Ge-Sn bond oxidation in GeSn (modeled as a GeH3-SnH3 cluster) by peracetic acid (PAA) in aqueous solution, 3 further explicit waters, etchant at 1 mol/L, one-step oxidation; ωB97M-V/SMD//B3LYP-D4 (remark: this method missed its lab check); free energy of the pre-reaction complex with respect to the isolated reactants at 25 °C: 22.6 kJ mol⁻¹; Gibbs free energy of the product complex relative to the separated reactants at 25 °C: -347.3 kJ mol⁻¹
aqueous oxidation of the Si-Si bond of SiH(OH)-SiH2 in the ring SiH(OH)(SiH2)3 (a cluster model of amorphous silicon) by peracetic acid, 3 further explicit waters, etchant at 1 mol/L, multistep oxidation; ωB97M-V/C-PCM//B3LYP-D4 (remark: this method missed its lab check); free energy of the pre-reaction complex with respect to the isolated reactants at 25 °C: 21.8 kJ mol⁻¹; ΔG of the adduct intermediate with respect to the separate reactants at 25 °C: 68.7 kJ mol⁻¹; ΔG(TS2) vs. separated reactants (Si–O forming, Si–Si and O–O breaking, 25 °C): 78.0 kJ mol⁻¹; Gibbs free energy of the product complex relative to the separated reactants at 25 °C: -536.2 kJ mol⁻¹